Simulation summary

PET-OMAD-S (machine-learned potential) gives Na3Sb (space group P63/mmc, hexagonal) (fixed Na3As cell) a G_VRH of 18.02 GPa, a Young's modulus (Voigt–Reuss–Hill average) of 46.10 GPa, an elastic tensor component C11 of 69.48 GPa, an elastic tensor component C12 of 27.65 GPa, an elastic tensor component C13 of 11.57 GPa and an elastic tensor component C33 of 73.26 GPa.

PET-MAD-S 1.6+D3(BJ) (machine-learned potential) predicts that ScInN2 (space group Cm, monoclinic) has a G_VRH of 123.4 GPa and a Young's modulus (Voigt–Reuss–Hill average) of 307.0 GPa.

PW91 predicts that SnGe (space group F-43m, cubic) has a G_VRH of 28.83 GPa, a Young's modulus (Voigt–Reuss–Hill average) of 71.56 GPa, an elastic tensor component C11 of 73.61 GPa, an elastic tensor component C12 of 32.34 GPa and an elastic tensor component C44 of 36.06 GPa.

MACE-MPA-0 (machine-learned potential) gives CuAlO2 (space group P3m1, trigonal) a G_VRH of 35.97 GPa, a Young's modulus (Voigt–Reuss–Hill average) of 95.52 GPa, an elastic tensor component C11 of 192.3 GPa, an elastic tensor component C12 of 94.42 GPa, an elastic tensor component C13 of 53.61 GPa and an elastic tensor component C33 of 103.9 GPa.

DFT (r2SCAN) predicts that 4H-Si has a G_VRH of 68.37 GPa, a Young's modulus (Voigt–Reuss–Hill average) of 166.3 GPa, an elastic tensor component C11 of 197.2 GPa, an elastic tensor component C12 of 56.26 GPa and an elastic tensor component C13 of 37.90 GPa. Measurements on Si (Fd-3m) find a shear modulus of 66.2 GPa and a Young's modulus of 163 GPa.

EAM (force field) gives Fe2Pt2PdNi3 (space group Pmm2, orthorhombic) a G_VRH of 53.42 GPa and a Young's modulus (Voigt–Reuss–Hill average) of 146.1 GPa.

DFT (PBE) gives Li6NiCl8 (space group Fm-3m, cubic) a G_VRH of 17.54 GPa, a Young's modulus (Voigt–Reuss–Hill average) of 43.91 GPa, an elastic tensor component C11 of 48.55 GPa, an elastic tensor component C12 of 19.94 GPa, an elastic tensor component C44 of 20.10 GPa and a largest atomic spin magnetic moment of 1.502 μ_B.

MEAM (force field) predicts that CsCl-type MgY (relaxed from Pmma) has a G_VRH of 22.26 GPa, a Young's modulus (Voigt–Reuss–Hill average) of 57.32 GPa, an elastic tensor component C11 of 64.82 GPa, an elastic tensor component C12 of 35.03 GPa, an elastic tensor component C44 of 29.14 GPa and an energy relative to the CsCl-type phase of 0.00 meV per atom. In experiments on it, the shear modulus is 26.8 GPa (Voigt average from measured stiffnesses), the C11 is 53.3 GPa, the C12 is 36.4 GPa and the C44 is 39 GPa.